{"compound": "HgSnSe", "space_group": "Cmme", "system": "-2% biaxial strain in the (001) plane", "method": "r2SCAN", "density of states within about 0.2 eV of the Fermi energy [states/eV per atom]": 0.138}
{"compound": "TiMo4Al3", "space_group": "I4/mmm", "method": "r2SCAN-L", "density of states within about 0.2 eV of the Fermi energy [states/eV per atom]": 0.592}
{"compound": "CuPt₄", "space_group": "I4/m", "method": "LDA", "density of states within about 0.2 eV of the Fermi energy [states/eV per atom]": 1.238}
{"compound": "Zr₂SSeTe₂", "space_group": "P3m1", "method": "TM", "density of states within about 0.2 eV of the Fermi energy [states/eV per atom]": 0.489}
{"compound": "La₂GaAl₂Ge", "space_group": "P-6m2", "method": "r2SCAN+SOC", "density of states within about 0.2 eV of the Fermi energy [states/eV per atom]": 0.401}
{"compound": "NiAgIn₄", "space_group": "P4/mmm", "system": "pressurized to 3 GPa", "method": "PBEsol", "density of states within about 0.2 eV of the Fermi energy [states/eV per atom]": 0.356}
{"compound": "ScPt5Al2", "space_group": "I4/mmm", "system": "on the lattice of YPt5Al2", "method": "LDA", "density of states within about 0.2 eV of the Fermi energy [states/eV per atom]": 0.216}
{"compound": "AuPd₂Sn", "space_group": "P4/mmm", "system": "at the lattice parameters of AuAg₂Sn", "method": "r2SCAN", "density of states within about 0.2 eV of the Fermi energy [states/eV per atom]": 0.468, "average Fermi velocity [10⁵ m/s]": 5.681, "free-carrier plasma energy averaged over all directions [eV]": 5.308, "bare in-plane plasma frequency ωp,ab [eV]": 4.783, "c-axis unscreened plasma energy [eV]": 6.227, "mean ρ0 × λ over crystal directions [10⁻¹⁶ Ω m²]": 12.24}
{"compound": "PtCd", "space_group": "P4/nmm", "method": "WC", "density of states within about 0.2 eV of the Fermi energy [states/eV per atom]": 0.488}
{"compound": "Sn₇C", "space_group": "P-43m", "system": "applied [001]–[110] shear of +3%", "method": "PBEsol", "density of states within about 0.2 eV of the Fermi energy [states/eV per atom]": 0.371, "ΔE vs. the undeformed cell [meV atom⁻¹]": 1.627, "shear stress [GPa]": 0.601}
{"compound": "3R-TaS2", "space_group": "R3m", "method": "HSEsol", "density of states within about 0.2 eV of the Fermi energy [states/eV per atom]": 0.614, "average Fermi velocity [10⁵ m/s]": 3.333}
{"compound": "ZrTiSi", "space_group": "I4/mmm", "system": "+2.4% biaxial strain in the (001) plane, other dimensions held", "method": "v2-sregTM", "density of states within about 0.2 eV of the Fermi energy [states/eV per atom]": 1.071}
{"compound": "V₃Zn₄", "space_group": "P6/mmm", "method": "LDA", "density of states within about 0.2 eV of the Fermi energy [states/eV per atom]": 0.590}
{"compound": "LaCu₂B₂C", "space_group": "I4/mmm", "method": "HSE06", "density of states within about 0.2 eV of the Fermi energy [states/eV per atom]": 0.222}
{"compound": "ordered HgSe₀.₈Te₀.₂", "space_group": "R-3m", "method": "HSE06", "remark": "doubtful", "density of states within about 0.2 eV of the Fermi energy [states/eV per atom]": 0.309}
{"compound": "LaIr₂Ga₂", "space_group": "I4/mmm", "method": "r2SCAN", "density of states within about 0.2 eV of the Fermi energy [states/eV per atom]": 0.422, "free-carrier plasma energy averaged over all directions [eV]": 4.468, "bare in-plane plasma frequency ωp,ab [eV]": 3.522, "c-axis unscreened plasma energy [eV]": 5.922, "mean ρ0 × λ over crystal directions [10⁻¹⁶ Ω m²]": 15.62, "ab-plane ρ × λ [10⁻¹⁶ Ω m²]": 24.07}